First-principles data

SnAg₂TeS₂ (space group #36) / r2SCAN+rVV10 / pressure derivative of the band gap: 28.9 meV/GPa / calculated ∂Eg/∂(ln V): -1.47 eV / calculated dE_g^dir/d ln V: -1.47 eV / B: 50.8 GPa